First-principles data

According to r²SCAN, MgScO4B (#62) has a highest phonon frequency ω_max of 1428 cm-1, a maximum ωLO(Γ) of 1428 cm-1, a centroid of the phonon DOS of 497 cm-1, a θD (from mean phonon frequency) of 953 K, a largest gap in the phonon spectrum of 246 cm-1 and a vibrational energy at 0 K of 92.4 meV atom⁻¹.
At the r²SCAN + SOC level, electrons in GaAl4P5 (Imm2) shows a Seebeck coefficient S at T = 900 K and doping concentration 1e+18 cm⁻³ of -618 μV K⁻¹, a Seebeck coefficient S at T = 900 K and doping concentration 1e+19 cm⁻³ of -420 μV K⁻¹, a Seebeck coefficient S at T = 900 K and doping concentration 1e+20 cm⁻³ of -230 μV K⁻¹ and a Seebeck coefficient S at T = 900 K and doping concentration 1e+21 cm⁻³ of -91 μV K⁻¹.